DFT results

Compound  Space group  System  Functional  Mean atomic volume [Å³ per atom]
trigonal Cu4AlGa3O8  P-3m1  -  PBE  11.1
orthorhombic zirconium titanate  Cmmm  -0.8% (100) biaxial strain  optB88-vdW  11.7
Ag2AlGaSe4  I-4  -  MS2  24.6
Pb2SnSe3  P-3m1  at 3 GPa  MACE-MPA-0 (machine-learned potential)  27.7